formula & symmetry & system & method & density of states within about 0.4 eV of the Fermi energy [states/eV per atom] \\
\hline
PdZrMoSe6 & Cm & neutral Pd interstitial, 27-atom cell & r2SCAN+rVV10 & 0.319 \\